r²SCAN-D4//ωB97X-D3(BJ) gives the gas-phase dissociative electron attachment e⁻ + Ta(O)Me2 → TaMe2⁻ + O (remark: not checked against measurements; a ground state's spin is unsure) a thermochemical onset at 0 K of 8.13 eV.